Calculated properties

PbFe$_3$Si$_2$ (space group P$\bar{6}$m2, #187) by RPA@PBEsol (remark: doubtful: it includes the strain energy of another functional's geometry) -> ΔH$_f$ 0.14 eV per atom
SnC$_7$ (space group P$\bar{4}$3m, #215) by DFT (r2SCAN) -> density ρ 5.206 g/cm^3, mean nearest-neighbor separation 1.714 Å, cell length a 4.014 Å, mean C–neighbor distance (4 nearest neighbors) 1.718 Å, mean Sn–neighbor distance (4 nearest neighbors) 1.943 Å
AlGa$_3$NAs$_3$ (space group Amm2, #38) by DFT (LDA) (remark: doubtful: it includes the strain energy of another functional's geometry) -> ΔH$_f$ -0.22 eV per atom
CdCu$_2$SiSe$_4$ (space group I$\bar{4}$2m, #121) by DFT (PBEsol) -> ΔH$_f$ -0.36 eV per atom
InZnAgSe$_3$ (space group Cm, #8) by DFT (LDA) (remark: doubtful: it includes the strain energy of another functional's geometry) -> ΔH$_f$ -0.44 eV per atom
Hg$_3$CdMgS$_5$ (space group R3m, #160), ε$_{biax}$ = -1.5% in the (10$\bar{1}$0) plane by hybrid DFT (HSE06) -> calculated minimum direct band gap 1.100 eV
IrMnTaTi (space group F$\bar{4}$3m, #216) by DFT (r2SCAN) -> cell volume per atom 14.8 Å3/atom
TiSn$_3$S$_7$Te (space group P3m1, #156) by rVV10 -> bulk elastic modulus 36 GPa
AgSbSn (space group Amm2) by hybrid DFT (HSE06) -> density of states N(E) averaged over approximately E$_F$ ± 0.2 eV 0.290 states/eV per atom, average Fermi velocity 11.09 10⁵ m/s
AlZn$_3$Sc$_4$ (space group R$\bar{3}$m, #166) by DFT (LDA) (remark: doubtful: it includes the strain energy of another functional's geometry) -> ΔH$_f$ -0.42 eV per atom
ZrPd2O6 (space group P-31m), -1% uniaxial strain along [1-100] by DFT (r2SCAN) -> average strain perpendicular to the loading direction 0.393 %
ordered Ga$_{0.4}$Al$_{0.6}$P (space group R3m, #160), under 1 GPa pressure by DFT (r2SCAN) -> relative volume change -1.087 %
WTaSe$_3$Te (space group P3m1, #156), under +4.5% shear between [0001] and [1$\bar{1}$00] by HISS -> density of states N(E) averaged over approximately E$_F$ ± 0.2 eV 0.376 states/eV per atom
Sc3GaAl2N6 (space group P-3m1), on the lattice of Sc3InAl2N6 by SCAN0 -> calculated bandgap energy 3.21 eV
Al$_3$NiRhIrZr$_3$ (space group P$\bar{6}$, #174) by hybrid DFT (HSE06) -> calculated bandgap energy 0.00 eV
Sn$_3$CdPb$_2$S$_6$ (space group C2/m, #12) by ωB97X (remark: doubtful) -> calculated minimum direct band gap 5.267 eV